Calculations on a (100)-oriented surface of HfGeO4 (space group I4_1md, tetragonal) with r2SCAN meta-GGA yield an ionization energy of 7.7 eV.
With r2SCAN+U, we obtain for Sr2IrVO6 (space group I4/m, tetragonal) a magnetization M of 0.0 μB per atom.